With r2SCAN molecular dynamics, we obtain for one impact of a neutral 25 eV Ar atom on bare W(110) (incident along the normal, aimed at a point 0.1 Å from the middle of the widest gap between the top atoms, on a line that passes 1.57 Å from W at the top and 1.73 Å from W at the top, slab at 0 K, depths below the host's highest atom, negative above it) (remark: one trajectory, not a mean) an E_kin,slab(t = 1.2 fs) of 0.00 eV, an E_kin,slab(t = 7.1 fs) of 0.00 eV, an E_kin,slab(t = 13 fs) of 0.00 eV, an E_kin,slab(t = 19.1 fs) of 0.01 eV, an E_kin,slab(t = 25.4 fs) of 0.05 eV and an E_kin,slab(t = 33 fs) of 0.87 eV.